DFT results

## transition state in the aqueous oxidation of the Si-Si bond of SiH3-SiH3 (a cluster model of silicon) by H2SO5, 3 further explicit waters, etchant at 1 mol/L, its parts already together, one-step oxidation; at this point: 2 Si-O bonds form, Si-Si breaks, O-O breaks and 2 H transfers
ωB97M-V/SMD//B3LYP-D4 results
IAO charge on the leaving Si: 0.35 e
Wiberg bond index of the forming Si–O bond: 0.39